DFT results

Q: What does an optimally tuned hybrid with spin-orbit coupling give for Cu₃VSe₂S₂ (Cmm2)?
A: The calculated band gap is 1.91 eV.

Q: What does r2SCAN meta-GGA give for BaNi₂(AsO₄)₂ (R3̄)?
A: The density is 5.28 g/cm³, the energy above competing phases is -30 meV/atom and the cohesive energy is 4.81 eV/atom.

Q: What does r2SCAN meta-GGA give for the (010) surface of NbAsO4 (Pnna)?
A: The ionization potential is 6.86 eV.

Q: What does r²SCAN+rVV10 give for a neutral vacant Se site in K₃NaSn₃Se₈ (P4/nbm)?
A: The change of the net moment by a vacancy is 0.00 μB.

Task: estimate the HSE06 hybrid DFT result for NbBO₄ (I4̄).
Answer: calculated band gap 6.07 eV

Task: estimate the r2SCAN meta-GGA result for the (101̄) facet of Pr₄Sb₃Se (P2/c).
Answer: surface energy 0.54 J/m2

Task: estimate the r²SCAN+rVV10 result for Zr₂TiN₂ (C2/m).
Answer: calculated band gap 0.00 eV

Task: estimate the r²SCAN+rVV10 result for the (101) facet of ordered ZnTe₀.₂Se₀.₈ (I4̄m2).
Answer: surface energy 0.59 J/m2

Q: What does r²SCAN+rVV10 give for the (10-1) surface of CsSb2S4 (P-1)?
A: The surface energy is 0.23 J/m2.

Task: estimate the DD-RSH-CAM result for LiAlTe₂ (I4̄2d).
Answer: calculated band gap by DD-RSH-CAM 3.60 eV

Q: What does r²SCAN+rVV10 give for the (100) surface of MgGeBr4 (P2/m)?
A: The surface energy is 0.20 J/m2.

Q: What does learned potential, on a structure that it relaxed and DFT didn't give for the (100) facet of Ti₂WRe (Fm3̄m)?
A: The adsorption energy of CO by a learned potential, on a structure that it relaxed and DFT didn't is -2.90 eV.